Simulation summary

CSi7 [P-4m2], +0.5% (001) biaxial strain | MS1 | calculated band gap: 0.16 eV